{"formula": "orthorhombic ordered Cd0.5Zn0.5S", "sg": "Ima2, no. 46", "case": "-4.5% biaxial strain in the (100) plane", "xc": "HSE06@PBE", "calculated E_g (direct) [eV]": 2.395}
{"formula": "trigonal ZrSi3O8", "sg": "P3, no. 143", "case": "-0.8% uniaxial strain along [0001]", "xc": "GGA-PBE", "calculated E_g (direct) [eV]": 5.121}
{"formula": "ThCr2Si2-type BaCu2S2", "xc": "AM05", "calculated E_g (direct) [eV]": 0.356, "observed": "BaCu2S2 (α, Pnma): band gap 2.3 eV"}
{"formula": "tetragonal ordered Ga0.5Sc0.5N", "sg": "P-4m2, no. 115", "xc": "PBE0", "calculated E_g (direct) [eV]": 4.775}
{"formula": "monoclinic ordered Mg0.4Zn0.6O", "sg": "Cm, no. 8", "case": "+1% uniaxial strain along [100]", "xc": "mBJ", "calculated E_g (direct) [eV]": 3.397, "observed": "Mg0.4Zn0.6O (alloy, wurtzite, P63mc): optical gap 4.35 eV (film, 298 K, direct-gap plot, excitonic edge, barrier layer, optical transmittance)"}
{"formula": "orthorhombic niobium pentoxide", "sg": "Pbam, no. 55", "xc": "HSE06@PBE", "calculated E_g (direct) [eV]": 4.527, "observed": "Nb2O5 (orthorhombic, Pbam): band gap 3.5 eV"}
{"formula": "tin disulfide", "case": "sheet, +1.6% uniaxial strain along a shortest lattice vector, other dimensions held", "xc": "GGA-PBE", "calculated E_g (direct) [eV]": 1.786}
{"formula": "GaAlBN3", "sg": "P3m1", "case": "at 3 GPa", "xc": "PW91", "calculated E_g (direct) [eV]": 3.618}
{"formula": "monoclinic Ga5AlP6", "sg": "Cm, no. 8", "case": "-1% uniaxial strain along [010]", "xc": "HSE06@PBE", "calculated E_g (direct) [eV]": 2.456}
{"formula": "TiSn3O6", "sg": "P4/mmm", "xc": "rSCAN", "calculated E_g (direct) [eV]": 1.532}
{"formula": "orthorhombic CSi2O6", "sg": "C222, no. 21", "xc": "HSEsol", "calculated E_g (direct) [eV]": 7.995}
{"formula": "orthorhombic ordered W0.25Mo0.75S1.5Se0.5", "sg": "Pmm2, no. 25", "case": "+3.6% shear strain between [100] and [001]", "xc": "HSE06@PBE", "calculated E_g (direct) [eV]": 1.766}